compound; space group; system; method; remark; result; experiment
tungsten(IV) telluride (WTe₂); Pmn2₁; 2D sheet, 3 layers; r2SCAN+SOC; -; N(E) within ~0.2 eV of EF 0.166 states/eV per atom; -
C14 Laves phase Ru₂Zr; -; (101̄0) slab, 4.4 Å film; PBE; -; computed band gap 0.00 eV; bulk Ru2Zr (C14, P63/mmc): band gap 0 eV (a metal, no gap)
rock-salt LuBi; Fm-3m; (001) surface, 18.4 Å film; vdW-DF-cx; -; N(E) within ~0.2 eV of EF 0.150 states/eV per atom; -
4H-carborundum; P6₃mc; N substitutional on C (site 2 of 2), 1 in 16; PBEsol; -; "cell length a 3.073 angstrom; c-axis length 10.05 angstrom; doped-site bond distance d_avg, averaged over the 4 nearest neighbours 1.917 angstrom; relative change in volume per atom -0.526 %"; -
beta-Ga2O3; C2/m; (100) surface, 17.9 Å film; PBEsol; -; ionization potential 7.07 eV; -
SnGe2C3; Cc; N substituting for C (site 2 of 3), 1 in 18; PBE; doubtful: it includes the strain energy of another functional's geometry; substitution energy -0.10 eV; -
Co₄RuSi₁₀; C2/m; Pd substitutional on Co (site 1 of 2), 1 in 8; LDA; -; N(E) within ~0.4 eV of EF 0.397 states/eV per atom; -
Mg2SnO4; Pbam; (100) surface, 7.8 Å film; PBEsol; -; "mean distance to the closest neighbouring atom 2.005 angstrom; distance between the top and bottom atomic planes of the slab 7.401 angstrom; shortest interatomic distance 1.967 angstrom"; -
Hf₂Nb₂S₁₀Zr; Cm; 2D sheet, 2 layers; LDA; -; E_vac − EF 6.01 eV; -
Ge₂SeSnTe₂; P3m1; (112̄0) slab, 8.3 Å film; PBEsol; -; ionization potential 4.69 eV; -
calcium monosilicide (CaSi); -; thin film exposing the (001) face, about 10 Å thick; PBE; doubtful; N(E) within ~0.2 eV of EF 0.241 states/eV per atom; -
Hf4Zr2C3N3; C2/m; -; r2SCAN; doubtful: it includes the strain energy of another functional's geometry; enthalpy of formation -1.43 eV/atom; -